Computed values

DFT-PBE run on monoclinic Ni₄Pd₃Pt₄Si₅ in Pm finished: N(E) within ~0.4 eV of E_F = 0.495 states/eV per atom
DFT-PBE run on tetragonal NiRuSiV in I4̄m2, under an applied pressure of 16 GPa finished: unit cell dimension a = 4.171 Å, unit-cell edge length c = 5.432 Å, ρ = 8.393 g/cm3, average nearest-neighbor distance = 2.489 Å, mean distance between the ruthenium site and the 10 closest atoms = 2.534 Å
RPBE run on rhombohedral I₂KNa in R3̄m finished: electron band mass = 0.34 m_e
rev-vdW-DF2 run on tetragonal aluminium thiophosphate (AlPS₄) in P4̄2c, +3% biaxial strain parallel to (001), zero out-of-plane strain finished: E(ε) − E(0) = 9.622 meV atom⁻¹, mean in-plane stress (negative in compression) = 2.035 GPa
GFN1-xTB (tight binding) run on SnSi4Ge5 in Cm finished: hole effective mass (harmonic mean over directions) = 0.164 m_e
rev-vdW-DF2 run on trigonal NbS₂Se₆W₃ in P3m1, ε_biax = +2.4% in the (0001) plane finished: N(E) within ~0.4 eV of E_F = 0.232 states/eV per atom, E(ε) − E(0) = 15.15 meV atom⁻¹, mean in-plane stress (negative in compression) = 5.000 GPa
DFT-PBEsol run on monoclinic GeO₈Si₂Sn in C2 finished: calculated band gap = 3.28 eV
DFT-PBE run on CaTiO2Te in P3m1, +4.5% shear strain between [0001] and [1-100] finished: average nearest-neighbor distance = 2.214 Å, minimum first-shell coordination distance d_min of O = 1.906 Å, longest O–neighbour distance in the first coordination sphere = 2.689 Å
DFT-r2SCAN run on potarite (PdHg) in P4/mmm finished: N(E) within ~0.2 eV of E_F = 0.256 states/eV per atom, Fermi velocity averaged over the Fermi surface = 10.43 10⁵ m/s, G_VRH = 32.83 GPa, E_Hill = 90.85 GPa, elastic stiffness constant C11 = 168.7 GPa, elastic stiffness constant C12 = 99.77 GPa
MACE-MPA-0 (machine-learned potential) run on rhombohedral BrIn₂N in R3m, under an applied pressure of 2 GPa finished: V/N = 23.9 A^3/atom
DFT (LDA) run on tetragonal O₂SnZn in P4mm finished: calculated direct gap E_g,dir = 1.649 eV
DFT-r2SCAN run on monoclinic Li₂NbO₆Ta in C2 (remark: doubtful) finished: hole effective mass (harmonic mean over directions) = 1.465 m_e
DFT (LDA) run on gallium(III) antimonide (GaSb), ε_biax = +2.4% in the (110) plane finished: V/N = 28.8 A^3/atom
DFT-r2SCAN run on trigonal BrPTi in P3m1 (remark: doubtful) finished: electron band mass = 1.12 m_e
DFT-PBE run on monoclinic AlGaN₃Y in Cm, +3% [100] uniaxial strain, lateral dimensions fixed (remark: without LO-TO splitting) finished: highest optical phonon frequency at Γ = 654 cm^-1
PET-OMat-S (machine-learned potential) run on cubic K2SnCl6 in Fm-3m, -1% uniaxial strain along [111] finished: E(ε) − E(0) = 0.177 meV atom⁻¹, longitudinal stress in uniaxial tension (+) or compression (−) = -0.188 GPa